DFT results

Q: What does r2SCAN give for an In atom (bonded to 5 O at 2.06 to 2.51 Å) in amorphous InGaZnO4 (quenched sample no. 4, free of defects) (remark: such values missed their lab check, which had only other elements; a learned potential made the glass)?
A: The quadrupole coupling C_Q of ¹¹⁵In is 292 MHz and the field-gradient asymmetry η is 0.30.